Simulation summary

- 4H-silicon carbide, Mg_{C} defect, 4H host, 1×10²⁰ cm⁻³ of Mg shifted off k-type C sites, each with q = +2 and 2 unpaired e⁻, scattering by free electrons and holes ignored: r²SCAN + T-matrix and Boltzmann transport (remark: this method missed its lab check on dopants that give free carriers; the defect's scattering is probably a little low; leaves out scattering by the defect's spin or reorientation) average phonon-defect scattering rate at 2 THz 0.96 ns⁻¹, average phonon-defect scattering rate at 3 THz 33 ns⁻¹, average phonon-defect scattering rate at 4 THz 72 ns⁻¹, average phonon-defect scattering rate at 6 THz 110 ns⁻¹, average phonon-defect scattering rate at 8 THz 200 ns⁻¹, average phonon-defect scattering rate at 12 THz 220 ns⁻¹
- methylated a-SiO₂ slab modeling SiOCH, bearing 2.8 Si-CH₃ groups and 1.4 OH groups per nm², reaction O-H* + PH3 → O-PH2* + H2, 1.45 nm² surface unit cell, gas-phase pressure of 10 Pa: transition-state theory on ωB97M-V//r²SCAN+rVV10 (remark: r2SCAN+rVV10 missed its lab check on sticking probabilities; one patch of a glass that a learned potential made; the slab may have a lower form) log10 of the net rate per site in s⁻¹ at 150 °C, ignoring competing reactions -31.5, log10 of the net rate per site in s⁻¹ at 250 °C, ignoring competing reactions -25.2, log10 of the net rate per site in s⁻¹ at 350 °C, ignoring competing reactions -21.0, log10 of the net rate per site in s⁻¹ at 450 °C, ignoring competing reactions -17.9
- gallium antimonide, Si_{Sb} defect: HSE06 + a hydrogenic model with r²SCAN's band mass (remark: an unsure finite-size correction; spin-orbit coupling matters here, and is left out; not checked against measurements) (0/1-) CTL above the VBM 0.02 eV, (0/1-) CTL below the CBM 0.86 eV; vs measured: GaSb (F-43m): defect level above the valence band 0.0094 eV (for Si, acceptor), defect level above the valence band 9.4 meV (for Si, acceptor, Sb site)
- gaseous ethylenediamine, N atom (bonded to 2 H and C; N-C 1.47 Å), isolated gas-phase molecule: r²SCAN+rVV10 interatomic distance between bonded N and H atoms 1.01 Å
- CH₂C(O)CHNCH₂O(ads) → CH₂NCHC(CH₂)O(ads) + O(ads) on the Cu(111) surface: harmonic transition-state theory on RPBE//rev-vdW-DF2 log10 of the rate constant of the forward reaction in s⁻¹ at 200 °C 0.9, log10 of the rate constant of the forward reaction in s⁻¹ at 300 °C 2.9, log10 of the rate constant of the forward reaction in s⁻¹ at 400 °C 4.3, base-10 logarithm of the per-site reverse rate constant in s⁻¹ at 300 °C and unit coverages 10.5
- the gas-phase reaction LaH3 + H2O → LaH2(OH) + H2: PBE0-D3(BJ) (remark: not checked against measurements) reaction enthalpy ΔH_r at T = 298 K -178.3 kJ mol⁻¹, ΔS of reaction at T = 298 K and p = 1 bar -9 J/(mol K)
- gas-phase dissociation SiCpH → SiH + Cp: CCSD(T)//ωB97X-D3(BJ) (remark: not checked against measurements) bond dissociation energy (BDE) at 0 K 3.07 eV
- amorphous InGaZnO4 of low density (5.53 g/cm³), In atom (with a share of the trapped electrons; neighbours O at 2.07 and 2.21 Å; nearest metal Ga at 2.78 Å; 3.59 Å from the defect) at interstitial H (charge -1; as a hydroxyl; nearest metals In at 2.6 Å, Ga at 2.6 Å, Ga at 3.1 Å, In at 3.3 Å and Ga at 3.4 Å): r²SCAN (remark: such values missed their lab check, which had only other elements; a learned potential made the glass; metals trap two of the electrons, and in HSE06 such forms are almost never as stable as charge +1) ¹¹⁵In quadrupole coupling C_Q (eQV_zz/h) -572 MHz, asymmetry parameter η of the electric field gradient tensor 0.84